Computed values

At the PET-OMat-S (machine-learned potential) level, V_Sc⁰ (13-fold site) in Sc₃Ru₂Au (space group P4/mmm, #123) (24-atom cell, from the pure elements) shows a formation energy of 3.43 eV.

At the DFT-HSE06 level, a nanosheet of HfSe₃ shows an electron affinity of 4.56 eV.

At the HISS level, an Y₃Sc₇(100) slab (space group C2/m, #12) (8.3 Å film) shows a density of states within about 0.2 eV of the Fermi level of 1.549 states/eV per atom.

At the r2SCAN+SOC level, Ag substituting for Zn (next to 3 In and 6 Sc) in ScZnIn (space group P31m) (1 in 9) shows a density of states within about 0.4 eV of the Fermi level of 0.590 states/eV per atom.